Calculations on IrY2O6 [#14] with DFT (r2SCAN) yield a shear modulus μ of 40 GPa and a modulus of elasticity of 100 GPa.
Calculations on Mn3LiI8 [#166] with r2SCAN+rVV10 yield an average volume per atom of 32.7 Å3/atom.
With r2SCAN+U, we obtain for Ca2AlCrO5 [Ima2] (remark: without scattering by spins) a lattice thermal conductivity along the a axis at 300 K from the Boltzmann transport equation with r2SCAN+U of 4.49 W/(m K), a lattice thermal conductivity along the b axis at 300 K (BTE, r2SCAN+U) of 5.19 W/(m K), a κL along c at 300 K (r2SCAN+U, phonon BTE) of 5.26 W/(m K), a largest principal value of the r2SCAN+U BTE lattice thermal conductivity tensor at 300 K of 5.26 W/(m K) and an average lattice thermal conductivity of the isotopically pure crystal at 300 K (BTE, r2SCAN+U) of 5.00 W/(m K).
Calculations on Ga2SbP [I-42d] with hybrid DFT (HSE06) yield a theoretical band gap of 1.58 eV.
With HSE06, on the structure from r2SCAN, of the electrons alone, at long wavelengths, we obtain for BeCd3S4 [#31] a birefringence at the HSE06 level of 0.028 and a refractive index n (HSE06) of 2.268.
Calculations on La3Au3Sb4 [I-43d] with r2SCAN+rVV10 yield a lattice thermal conductivity along the a axis at 300 K from the Boltzmann transport equation with r2SCAN of 1.60 W/(m K), a phonon thermal conductivity along b at 300 K from r²SCAN Boltzmann transport calculations of 1.60 W/(m K), a c-axis phonon thermal conductivity κph at T = 300 K (Boltzmann transport equation, r²SCAN meta-GGA) of 1.60 W/(m K), a thermal-conductivity-weighted median phonon mean free path at 300 K from r2SCAN BTE calculations of 52.7 nm, an isotopically pure average lattice thermal conductivity at 300 K (r2SCAN, BTE) of 1.75 W/(m K) and a r2SCAN BTE 4ph share of heat-carrying phonon scattering at T = 300 K of 4.2 %.
With DFT (r2SCAN), we obtain for Cd9Au4 [#139] a theoretical density of 10.56 g/cm^3, an E_hull (compound itself excluded from the hull) of -1 meV per atom, a cohesive energy (E_coh) of 1.98 eV atom⁻¹ and a total density of states (TDOS) at EF of 0.35 per eV per atom.
Calculations on ordered SiTe0.875S0.125 [#160] with r2SCAN+rVV10 yield a formation energy of 0.22 eV atom⁻¹.